Calculated properties

- amorphous Ga-Zn-O with Ga:Zn = 2:1, O atom (bonded to 1 Ga and 2 Zn; to 2 Ga and 2 Zn without the defect; 2.45 Å from the defect) at an O vacancy (charge 0; the missing O was bonded to 2 Ga and 2 Zn; nearest metals Zn at 1.6 Å, Zn at 1.6 Å, Ga at 1.9 Å, Ga at 2.5 Å and Ga at 3.5 Å): r²SCAN (remark: such values missed their lab check; a learned potential made the glass) ¹⁷O quadrupole coupling C_Q (eQV_zz/h) 3.07 MHz, electric-field-gradient (EFG) asymmetry η 0.86
- LiF(100), ligand transfer F* + SnCl4 → Cl* + SnFCl3, which hands Cl to a top Li atom (originally bonded to 5 F), 1.18 nm² cell: rev-vdW-DF2//r²SCAN+rVV10 (remark: not checked against measurements) adsorption energy before reaction (negative if bound) -0.35 eV, ΔEr from isolated reactants to desorbed products 0.70 eV
- h-BN (P63/mmc), Be on B's site next to Be on B's site, at the measured lattice, charge -1, spin 1/2, about C2 symmetry, nucleus: N with 3 B at 1.43 to 1.47 Å, 2.44 Å from the atom with the most spin, mean of 2 alike: HSE (remark: the sign means little, as η is near 1) ¹⁴N quadrupole coupling constant e²qQ/h -0.42 MHz, EFG asymmetry (Vxx − Vyy)/Vzz 0.97
- alpha-quartz SiO2 (P3221), Mg on Si's site next to interstitial K, in its lowest form at each charge: r²SCAN (remark: depends on the cell's size; not checked against measurements) relaxation volume ΔV_rel of the -1 charge state, Fermi energy at the valence band edge 55.9 Å³, trace of the relaxation volume tensor for q = -1, EF at the CBM 41.0 Å³, formation energy shift per percent of tensile biaxial (001) strain, q = -1, at EF = EV -272 meV/%, strain derivative of the defect formation energy for uniaxial stress along [100] (tensile strain positive), charge state -1, EF at the VBM, minimum over defect orientations -162 meV/%, max. dE_f/dε over orientations (uniaxial stress ∥ [100], tensile ε > 0, q = -1, EF = E_VBM) -40 meV/%
- Bi3SbTe6 (#166), interstitial argon (Ar_i), atomically ordered alloy: HSE (remark: a lower state may be missing; the carriers may be the host's own; a charge may not be stable; a further charge may be stable; this method missed its lab check) lowest value of q among the stable charge states 0.00 e
- single Ga adatom on H-terminated Si(111) (one H per surface Si atom): transition-state theory on r²SCAN+rVV10 (remark: this method missed its lab check on barriers; may depend on the cell and k-mesh; only a scale, as the barrier is under 3 kT) per-path rate constant for hopping in the lowest-barrier direction at 100 °C 1.4e+11 s⁻¹, per-path rate constant for hopping in the lowest-barrier direction at 250 °C 2.9e+11 s⁻¹, per-path rate constant for hopping in the lowest-barrier direction at 400 °C 4.3e+11 s⁻¹
- hydroxylated anatase TiO2(001) surface (4.7 terminal OH/nm²), C atom (bonded to 2 H, C and S) of intact adsorbed HexSH, at a coverage of 0.78/nm²: PBEsol ΔSCF on r²SCAN+rVV10 geometries (remark: its lab check passed, but had no case like this; the real surface's full reconstruction is left out) binding energy Eb of the carbon 1s level with respect to the vacuum level of the surface without adsorbates (calibrated to one measured line) 290.88 eV
- Br-covered Si(001)-2×1, neutral In atom on Si's site, 2.36 nm² cell: RPBE//r²SCAN+rVV10 (remark: r2SCAN+rVV10 missed its lab check) segregation energy from the ninth to the sixth atomic layer, negative if favourable -0.03 eV, E_seg (layer 9 → layer 1), with that site's Br released as ½ Br2(g), negative if favorable 0.14 eV
- Ir atom inserted into amorphous Ga2O3, q = +1, ensemble mean over amorphous models, lowest-energy site in each: r²SCAN (remark: a learned potential made the glass) Bader effective charge of Ir, positive for electron loss 0.56 e, total spin magnetic moment 0.0 μB
- wurtzite GaN (#186), lithium–germanium defect pair (Li_Ga–Ge_Ga), charge +1, spin 1, about C1 symmetry, nucleus: N with 3 Ga at 1.94 to 1.95 Å and 1 Li at 2.33 Å, with the most spin: DD-PBE0 on HSE06 geometries isotropic hyperfine parameter A_iso of ¹⁴N 12.0 MHz, nitrogen-14 anisotropic hyperfine parameter (A∥ − a)/2 16.8 MHz, ¹⁴N quadrupole coupling constant e²qQ/h 3.97 MHz, net spin within the atom's Voronoi cell 0.727 electrons
- amorphous In-Ga-Zn oxide (In:Ga:Zn = 2:1:3), O atom (bonded to 2 Ga and 1 Zn; 3.23 Å from the defect) at an O vacancy (charge +2; the missing O was bonded to 2 In and 2 Zn; nearest metals Zn at 2.1 Å, In at 2.3 Å, In at 2.3 Å, Zn at 2.4 Å and Zn at 3.5 Å): HSE06 on r²SCAN geometries (remark: such values missed their lab check; a learned potential made the glass; the sign means little, as η is near 1) ¹⁷O quadrupole coupling C_Q (eQV_zz/h) -4.50 MHz
- amorphous In-Zn-O with In:Zn = 2:1, O atom (bonded to 3 In and 1 Zn; to 2 In and 1 Zn without the defect; 2.72 Å from the defect) at interstitial H (charge -1; as H on metal; nearest metals Zn at 1.6 Å, Zn at 1.7 Å, In at 2.9 Å, In at 3.3 Å and Zn at 3.6 Å): r²SCAN (remark: such values missed their lab check; a learned potential made the glass; usually not the lowest form at this charge; includes a lasting rearrangement of the glass) ¹⁷O quadrupole coupling C_Q (eQV_zz/h) -3.27 MHz, electric-field-gradient (EFG) asymmetry η 0.47
- amorphous Al2O3 on monolayer MoS2, S atom (bonded to 3 Mo at 2.36 to 2.37 Å; 3.2 Å from the defect's centre; 1.5 Å into the monolayer MoS2 from the other interface) at an S vacancy (charge -1; spin moment 1 μB; 1.6 Å into the monolayer MoS2 from the interface) in a stack: HSE06 on HSE06+D3(BJ) geometries (remark: one small model of the interface) ground-state S partial charge from intrinsic atomic orbitals -0.19 e
- layered hexagonal GaN alloyed with Be and Hf (16.7% and 16.7% of the cation sublattice, respectively), flat layers imposed, cell and ions relaxed to zero stress, single Ga32Be8Hf8N48 SQS cell: HSE06 on r²SCAN+rVV10 geometries (remark: not checked against measurements) energy relative to the wurtzite-type (B4) structure 291.7 meV per formula unit
- reaction of Ga(CH3)I2 with HI to form GaI3 and CH4 in the gas phase: CCSD(T)//ωB97X-D3(BJ) (remark: the same calculation in ωB97M-V missed its lab check on activation energies; its basis overbinds saddles with such heavy atoms, so the barrier is probably too low) singlet TS enthalpy relative to isolated reactants (T = 298 K) 50.2 kJ/mol
- rutile GeO2 (P42/mnm), F on O's site next to Sb on Ge's site, charge 0, atom: Sb with 5 O at 2.02 to 2.16 Å and 1 F at 2.35 Å, part of the defect: PBEsol ΔSCF on r²SCAN geometries (remark: such values missed their lab check, which had only other elements) ΔEB(Sb 3d) relative to Sb_Ge (q = +1) -2.14 eV
- β-ZrF4(100), ligand transfer F* + Al(CH3)3 → CH3* + AlF(CH3)2, which hands CH3 to a top Zr atom (originally bonded to 6 F; already with 1 CH3 in place of as many F), 1.54 nm² cell: r²SCAN+rVV10 (remark: not checked against measurements) most strongly bound state energy found, relative to the isolated reactants -1.45 eV
- 3C-SiC (F-43m), Al on Si's site next to B on C's site, 3C polytype, charge -1, spin 1/2, about C3v symmetry: r²SCAN on HSE06 geometries combined contribution of all aluminum atoms to the net spin magnetisation 0.14 electrons, combined contribution of all boron atoms to the net spin magnetisation 0.47 electrons, combined contribution of all carbon atoms to the net spin magnetisation 0.31 electrons, combined contribution of all silicon atoms to the net spin magnetisation 0.07 electrons
- amorphous Ga-Zn-O with Ga:Zn = 1:5, Zn atom (with a share of the trapped electrons; neighbours O at 1.95, 1.99 and 1.99 Å; nearest metal Zn at 2.38 Å; 2.07 Å from the defect) at an O vacancy (charge 0; the missing O was bonded to 5 Zn; nearest metals Zn at 1.9 Å, Zn at 2.0 Å, Zn at 2.1 Å, Zn at 2.4 Å and Zn at 2.6 Å): r²SCAN (remark: not checked against measurements; a learned potential made the glass; with the core hole its sign may differ) initial-state zinc 1s core-electron binding energy minus its mean value in the film without defects 0.74 eV, ΔEB(Zn 1s, initial state) with respect to the same site in the defect-free cell 0.34 eV
- β-Ga2O3 (C2/m), Si on Ga's site next to Zn on Ga's site, charge +1, spin 1/2, on the Ga site with 4 O at a mean 1.84 Å and the Ga site with 4 O at a mean 1.84 Å, about C1 symmetry, nucleus: Ga with 6 O at 1.93 to 2.07 Å, 2.03 Å from the atom with the most spin: HSE CQ(⁶⁹Ga) 11.6 MHz, EFG asymmetry (Vxx − Vyy)/Vzz 0.86, net spin within the atom's Voronoi cell -0.006 electrons, s-projected spin magnetization within the atom's PAW sphere -0.003 electrons, p-projected spin magnetization within the atom's PAW sphere -0.005 electrons
- amorphous In-Zn-O with In:Zn = 1:5, O atom (bonded to 2 In and 2 Zn; 3.88 Å from the defect) at an O vacancy with one H 4.0 Å away (charge -1; as H on metal; the missing O was bonded to 4 Zn; the metals nearest to the vacant site are In at 1.9 Å, Zn at 2.0 Å, Zn at 2.0 Å, Zn at 2.0 Å and In at 3.2 Å): LAK on r²SCAN geometries (remark: such values missed their lab check; a learned potential made the glass; it may ionize in a larger cell; metals trap two of the electrons, and in HSE06 such forms are almost never as stable as charge +1) ¹⁷O quadrupole coupling C_Q (eQV_zz/h) -1.72 MHz
- Al2O3 film on the Al0.25Ga0.75N(0001) substrate, Ga atom (bonded to 3 N at 1.94 to 1.97 Å and 1 S at 2.27 Å; bonded to the added S; 1.5 Å into the Al0.25Ga0.75N from the interface at the N face (000-1) of Al0.25Ga0.75N) at an N dangling bond (backed by three Ga) with S in place of the N (charge 0; 0.5 Å into the Al0.25Ga0.75N from the interface at the N face (000-1) of Al0.25Ga0.75N) in a stack: PBEsol ΔSCF on HSE06 geometries (remark: atoms' shifts narrowly missed their lab check; one small model of the interface; the glass has partly ordered) Ga 2p binding energy shift with respect to the same atom without the defect 0.06 eV, Ga 2p ΔBE, initial-state part (with defect minus without, same atom) 0.23 eV, final-state contribution to the Ga 2p core-level shift relative to the same atom without the defect -0.17 eV
- amorphous Hf2Si2O5N2, reaction Si-O + H2 → Si-H + H-O of one molecule with one Si-O bond, at one 1.63 Å bond picked for a low product, with the attacked Si bonded to 1 O and 3 N, and the leaving O to 1 Si and 2 Hf at angles of 123° and 126° to the bond: r²SCAN+rVV10 (remark: not checked against measurements; a learned potential made the glass; the search is unsure in glasses with a metal) energy of the unreacted molecule adjacent to the bond vs. the isolated molecule and guest-free glass -0.23 eV
- Cu (#225), suspended (100)-oriented film, 1.07 nm in thickness,, slab of 6 atomic layers, ordered N adlayer (7.8 atoms/nm²) on the top surface, 300 K, transport along [011]: r²SCAN (remark: not checked against measurements; the adsorbed layer is unstable against desorbing as molecules) width-normalized ballistic conductance at ΔEF = -0.2 eV 9.31 G₀/nm, width-normalized ballistic conductance at ΔEF = -0.1 eV 8.73 G₀/nm, width-normalized ballistic conductance at ΔEF = +0.1 eV 10.1 G₀/nm, width-normalized ballistic conductance at ΔEF = +0.2 eV 10.7 G₀/nm